Calculated properties

According to DFT-HSE06, RuMnCaSi2(100) (space group I-4m2) (4.0 Å thick) has a calculated electronic band gap of 0.00 eV.

According to DFT-HSE06, AlIn2PSb2(100) (space group I-4m2) (8.8 Å thick) has a calculated Eg (direct) of 1.403 eV.